First-principles data

When the reaction O-H* + Al(iBu)3 → O-Al(iBu)2* + isobutane (Al(iBu)3 = triisobutylaluminium) on amorphous SiO2 surface with an OH density of 4.1 nm⁻² (1.45 nm² cell, gas at 10 Pa) is calculated with transition-state theory on HSE06-D3(BJ)//r2SCAN+rVV10 (remark: not checked against measurements; one patch of a glass that a learned potential made; the reference surface relaxed to a lower form; the slab has a lower form), the lg(k_des/s⁻¹) for gaseous product desorption, T = 250 °C is 12.9.
We ran transition-state theory on optB88-vdW//r2SCAN+rVV10 on the reaction N-H* + Hf(OtBu)4 → N-Hf(OtBu)3* + tBuOH (Hf(OtBu)4 = tetrakis(tert-butoxo)hafnium) at a full inhibitor layer of butanal (bound by butanal → C4H8O*; 0.9 per nm²) on amorphous Si3N4 film surface with NH2 and NH site densities of 4.3 and 4.3 nm⁻², respectively (1.16 nm² cell, gas at 10 Pa) (remark: not checked against measurements; its edge-sharing tetrahedra may be unusually reactive; one patch of a glass that a learned potential made; the separated products may be too high; the slab has a lower form; with estimated vibrations) and found that its lg(k_des/s⁻¹) for gaseous product desorption, T = 250 °C is 11.6.